Calculated properties

Ga-site vacancy close to the SiO2/GaN(1-100) interface, 3.4 Å into the GaN from interface 2, at a site bonded to 4 N by TASK (remark: one site in one model; a metastable level in HSE06; the defect moves or rebonds away from this site; the same calculation in HSE06 missed its lab check) → transition level above valence band of GaN (+3/0) 0.39 eV
V_N–H complex near the Al2SiO5/GaN(0001) interface, 0.8 Å into the GaN from interface 2, the N face, (000-1), of GaN against Al2SiO5 by HISS (remark: one site in one model; a metastable level in HSE06; includes a wider rearrangement of the stack; its depth differs with its charge; the same calculation in HSE06 missed its lab check) → transition level above valence band of GaN (+1/0) 2.23 eV
H interstitial near where HfO2 meets the (0001) face of GaN, 0.1 Å into the GaN from interface 2, the N face, (000-1), of GaN against HfO2, bonded to 1 N at charge +1, bonded to 2 Hf at charge -1 by TASK (remark: one site in one model; one charge is only metastable; the H stays a proton, with its electrons on the stack's own atoms; the same calculation in HSE06 missed its lab check) → transition level above valence band of GaN (+1/0) 3.41 eV
a Si dangling bond (backed by three N) with added S near the interface of Si3N4 on the polar faces of GaN, 1.0 Å into the amorphous Si3N4 from interface 2, the N face, (000-1), of GaN against Si3N4 by DFT-HSE06 (remark: one site in one model; a lower structure may be missing; the passivant also bonds to other atoms; its rebonding leaves an atom further out short of a bond; involves a charge at which the stack's own anions bond to each other; this method missed its lab check) → transition level above valence band of GaN (+1/-1) 2.08 eV
F_N near the Al2O3/GaN(0001) interface, 6.2 Å into the GaN from interface 1, the Ga face, (0001), of GaN against Al2O3 by DFT-HSE06 (remark: one site in one model; this method missed its lab check) → transition level above valence band of GaN (+2/0) 2.62 eV